According to r²SCAN, with independent particles, In6Tl2PdHo2 (P4/mmm, #123) has a k (film, λ = 193 nm) of 1.97, an index of refraction of the film at 193 nm of 0.80 and an absorber thickness for OD = 3 at λ = 193 nm of 58 nm.
According to r²SCANh, PaScSe4 (R-3m, #166) has a magnetization M of 0.00 Bohr magnetons per atom.
According to r2SCAN, the (100) Zr3Y2Si4 surface (P4_12_12, #92) has a surface energy of 1.77 J m⁻².
At the optB86b-vdW level, Hf2NbTe2 (I4/mmm) shows a ΔHf of -0.58 eV per atom.